r2SCAN (VASP, relaxed) run on S for Si in plane 5 (site 1, with 1 Ge and 3 Si as neighbours) at a contact of amorphous Ti0.62(Si,Ge)0.38 on Si0.5Ge0.5, sample 3 finished: energy change on segregation from the bulk = -0.894 eV, change in electron barrier height (ΔΦ_B,n) = -0.918 eV, volume change on adding the dopant = -1.71 Å³
r2SCAN (VASP, relaxed) run on Ga substituting for Si in plane 3 (site 1, 4 Si neighbors) at the a-Ti0.50Si0.50/Si interface, sample 2 finished: energy change on segregation from the bulk = -1.00 eV, change in electron barrier height (ΔΦ_B,n) = 0.230 eV, volume change on adding the dopant = -0.584 Å³
r2SCAN (VASP, relaxed) run on Ga for Ge in the film (site 10, with 8 Ti and 1 Si as neighbours) at a contact of amorphous Ti0.62(Si,Ge)0.38 on Si0.5Ge0.5, sample 1 finished: energy change on segregation from the bulk = 0.0593 eV, change in electron barrier height (ΔΦ_B,n) = -0.0108 eV, volume change on adding the dopant = 0.371 Å³
HSE06 (our DFT code, unrelaxed) run on in-film Se-on-Si substitution with 7 Ti and 2 Si neighbours at the a-Ti0.50Si0.50-on-Si contact (site 6, wide sample 3) finished: energy change on segregation from the bulk = -1.37 eV, change in electron barrier height (ΔΦ_B,n) = -0.00473 eV
r2SCAN (VASP, relaxed, spin orbit: False) run on In substituting for Si in plane 3 (site 1, 4 Si neighbors) at the a-Ti0.50Si0.50/Si interface, sample 3 finished: energy change on segregation from the bulk = -1.21 eV, change in electron barrier height (ΔΦ_B,n) = 0.305 eV, volume change on adding the dopant = 9.13 Å³